Calculated properties

At the WC level, AgIr (P-6m2) (remark: doubtful: it includes the strain energy of another functional's geometry) shows a formation energy of 0.40 eV/atom. At the GGA-PBEsol level, ScLaB2S6 (R-3) shows a formation energy of -1.15 eV/atom. At the PET-OMat-S (machine-learned potential) level, Ga2PtRu (P4/mmm) shows a formation energy of -0.45 eV/atom. According to MACE-MPA-0+D3(BJ) (machine-learned potential), ZnMgBr2I2 (Pmm2) has a formation energy of -1.24 eV/atom. At the r²SCAN+rVV10 level, Bi2Sc4SeTe8 (Cm) (remark: doubtful: it includes the strain energy of another functional's geometry) shows a formation energy of -1.04 eV/atom. At the GGA-PBE level, NbTaC2 (P-3m1) shows a formation energy of -0.63 eV/atom. According to GGA-PBEsol, CrMoB8 (C2/m) (remark: doubtful: it includes the strain energy of another functional's geometry) has a formation energy of -0.31 eV/atom. According to SevenNet-l3i5 (machine-learned potential), SbF3 (Fm-3m) has a formation energy of -1.95 eV/atom. In the lab, SbF3 (Ama2) shows a formation enthalpy of -907 kJ/mol. According to LDA, CrWTaC (P-3m1) has a formation energy of 0.06 eV/atom. At the PBE+D3(BJ) level, ZnMg3O4 (I4/mmm) shows a formation energy of -1.98 eV/atom. According to GGA-PBEsol, CoFe6Mo (P-6m2) has a formation energy of 0.04 eV/atom. According to PET-OMAD-S (machine-learned potential), Zr3S2Se4 (P-3m1) (remark: doubtful: it includes the strain energy of another functional's geometry) has a formation energy of -1.43 eV/atom. At the r²SCAN level, Ca2BaPAs (P4mm) shows a formation energy of -1.23 eV/atom. According to LDA, Ni5Fe2Mn3 (P4/mmm) (remark: doubtful: it includes the strain energy of another functional's geometry) has a formation energy of 0.24 eV/atom. According to SevenNet-0 (machine-learned potential), GeZnSn2O6 (R3) (remark: doubtful: it relaxed to a cell whose proportions differ from the given one's by over 8%) has a formation energy of -1.46 eV/atom. At the GGA-PBE level, NbTa5N3 (Cm) shows a formation energy of -0.93 eV/atom. At the r²SCAN level, SnHf3O8 (P-4m2) (remark: doubtful: it includes the strain energy of another functional's geometry) shows a formation energy of -3.34 eV/atom. At the SevenNet-l3i5 (machine-learned potential) level, ZnCdMgS3 (P3m1) shows a formation energy of -0.94 eV/atom. At the PBE+U level, VK5O4 (Pmmn) shows a formation energy of -1.69 eV/atom. At the LDA level, In2Sc3N5 (C2/m) (remark: doubtful: it includes the strain energy of another functional's geometry) shows a formation energy of -1.57 eV/atom. According to GGA-PBE, PbSiP2 (R3m) (remark: doubtful: it includes the strain energy of another functional's geometry) has a formation energy of 0.04 eV/atom. According to r²SCAN, HfZrPb2O6 (Pmm2) has a formation energy of -2.80 eV/atom. At the r²SCAN level, NbSn3S5Se3 (P3m1) (remark: doubtful: it includes the strain energy of another functional's geometry) shows a formation energy of -0.36 eV/atom. At the PBE+D3(BJ) level, AlB3N3P (Pmm2) shows a formation energy of -0.53 eV/atom. At the optB88-vdW level, Sn2GeSi (Pmm2) shows a formation energy of 0.13 eV/atom. According to GGA-PBE, AlCu (R-3m) (remark: doubtful: it includes the strain energy of another functional's geometry) has a formation energy of -0.12 eV/atom. As measured, AlCu (C2/m) has a formation enthalpy of -9.5 kcal/mol (298 K). At the PBE+U level, Fe3MnCa6O12 (C2) shows a formation energy of -2.60 eV/atom. According to PET-OMat-S (machine-learned potential), SnCo3PtS2 (R-3m) has a formation energy of -0.10 eV/atom. At the r²SCAN+rVV10 level, PtTaTe4 (P2/m) (remark: doubtful: it includes the strain energy of another functional's geometry) shows a formation energy of -0.27 eV/atom. At the GGA-PBE level, SiGe (P6_3/mmc) shows a formation energy of 0.35 eV/atom. According to MACE-MPA-0+D3(BJ) (machine-learned potential), Al2GaInSe6 (R3) has a formation energy of -0.62 eV/atom. According to GGA-PBE, Ta2NbSi6 (C222) has a formation energy of -0.50 eV/atom.